First-principles data

- Ca2LaN2 (C2/m): rev-vdW-DF2 electronic density of states near the Fermi level (within about 0.4 eV) 0.215 states/eV per atom
- monoclinic Ti3Hf2Si4 (P21/c): r2SCAN electronic density of states near the Fermi level (within about 0.4 eV) 0.562 states/eV per atom
- rhombohedral PdSe (R3m): mBEEF electronic density of states near the Fermi level (within about 0.4 eV) 0.458 states/eV per atom
- rhombohedral WZr3C4 (R-3m): r2SCAN electronic density of states near the Fermi level (within about 0.4 eV) 0.225 states/eV per atom
- MnNiCu2 (P4/mmm), neutral H interstitial, 32-atom cell: PBEsol electronic density of states near the Fermi level (within about 0.4 eV) 0.547 states/eV per atom, spin polarization P close to the Fermi level -47.24 %, net μ_spin per cell 36.36 Bohr magnetons, largest atomic spin magnetic moment 3.571 Bohr magnetons
- tetragonal PdCoZr4 (P4/mcc): optPBE-vdW electronic density of states near the Fermi level (within about 0.4 eV) 1.161 states/eV per atom
- TaZn2Al5 (C2/m): MGGAC electronic density of states near the Fermi level (within about 0.4 eV) 0.331 states/eV per atom
- Y2SnN (R-3m): PBEsol electronic density of states near the Fermi level (within about 0.4 eV) 0.300 states/eV per atom
- rhombohedral Ti2WZr2C5 (R-3m), Si_C (next to 6 Ti), 1 in 20: r²SCAN+SOC electronic density of states near the Fermi level (within about 0.4 eV) 0.243 states/eV per atom
- tetragonal Ga6CoBa (P4/mmm), Zn_Ga (next to 5 Ga), 16.7% Zn: r²SCAN+rVV10 electronic density of states near the Fermi level (within about 0.4 eV) 0.542 states/eV per atom
- La3CuAl3Si2 (P31m), neutral Al vacancy, 27-atom cell: r2SCAN electronic density of states near the Fermi level (within about 0.4 eV) 0.443 states/eV per atom
- triclinic Pd2LaMg10 (P-1), Mg_Pd^×, 26-atom cell: GAM electronic density of states near the Fermi level (within about 0.4 eV) 0.668 states/eV per atom
- monoclinic Hf3Fe2Si4 (C2/m), Fe_Si^× (next to 1 Fe and 2 Si), 36-atom cell: r2SCAN (remark: doubtful: the cells may be in different spin or electronic states, so their differences needn't come from the stated change) electronic density of states near the Fermi level (within about 0.4 eV) 0.465 states/eV per atom, net μ_spin per cell 3.592 Bohr magnetons
- trigonal ZrVS2Se2 (P-3m1), As_Se, 12.5% As: rev-vdW-DF2 electronic density of states near the Fermi level (within about 0.4 eV) 0.457 states/eV per atom, spin polarization P close to the Fermi level 34.27 %, net μ_spin per cell 2.939 Bohr magnetons, largest atomic spin magnetic moment 1.007 Bohr magnetons
- tetragonal RhNb (P4/mmm): HISS electronic density of states near the Fermi level (within about 0.4 eV) 0.696 states/eV per atom
- tetragonal GaPd6Zr (P4/mmm), In_Pd (next to 2 Ga, 8 Pd and 2 Zr), 1 in 24: PBEsol electronic density of states near the Fermi level (within about 0.4 eV) 0.198 states/eV per atom